Calculated properties

* cubic VMg3O4 [Pm-3m], temperature: 300: r²SCAN+U share of the heat-carrying phonons' scattering that is by four-phonon collisions at 300 K by the Boltzmann equation in r2SCAN+U 8.5 %, free path beyond which half of the heat is carried at 300 K by the Boltzmann equation in r2SCAN+U 84.2 nm, rise in the lattice thermal conductivity in r2SCAN+U at 300 K with one isotope of each element 5.1 %
* Gd7Mo7O30 [R-3], temperature: 300: r²SCAN+U share of the heat-carrying phonons' scattering that is by four-phonon collisions at 300 K by the Boltzmann equation in r2SCAN+U 13.1 %, free path beyond which half of the heat is carried at 300 K by the Boltzmann equation in r2SCAN+U 11.8 nm
* tetragonal PtNiCdO4 [P4122], temperature: 300, grain: 50: r²SCAN+U share of the heat-carrying phonons' scattering that is by four-phonon collisions at 300 K by the Boltzmann equation in r2SCAN+U 3.7 %, free path beyond which half of the heat is carried at 300 K by the Boltzmann equation in r2SCAN+U 139.2 nm, share of the lattice thermal conductivity in r2SCAN+U at 300 K that is left in grains of 50 nm 33 %
* rhombohedral WBO3 [R-3c], temperature: 300: r²SCAN+U share of the heat-carrying phonons' scattering that is by four-phonon collisions at 300 K by the Boltzmann equation in r2SCAN+U 3.5 %, free path beyond which half of the heat is carried at 300 K by the Boltzmann equation in r2SCAN+U 94.5 nm
* rhombohedral MoCrO3 [R3c], temperature: 300: r²SCAN+U share of the heat-carrying phonons' scattering that is by four-phonon collisions at 300 K by the Boltzmann equation in r2SCAN+U 2.0 %, free path beyond which half of the heat is carried at 300 K by the Boltzmann equation in r2SCAN+U 127.4 nm
* monoclinic Mn5Co4O10 [Cc], temperature: 300: r²SCAN+U share of the heat-carrying phonons' scattering that is by four-phonon collisions at 300 K by the Boltzmann equation in r2SCAN+U 10.6 %, free path beyond which half of the heat is carried at 300 K by the Boltzmann equation in r2SCAN+U 32.3 nm
* monoclinic NiMg4O5 [C2/m], temperature: 300: r²SCAN+U share of the heat-carrying phonons' scattering that is by four-phonon collisions at 300 K by the Boltzmann equation in r2SCAN+U 5.8 %, free path beyond which half of the heat is carried at 300 K by the Boltzmann equation in r2SCAN+U 67.1 nm, rise in the lattice thermal conductivity in r2SCAN+U at 300 K with one isotope of each element 6.1 %
* trigonal TiMn2O6 [P-31m], temperature: 300: r²SCAN+U share of the heat-carrying phonons' scattering that is by four-phonon collisions at 300 K by the Boltzmann equation in r2SCAN+U 5.0 %, free path beyond which half of the heat is carried at 300 K by the Boltzmann equation in r2SCAN+U 36.2 nm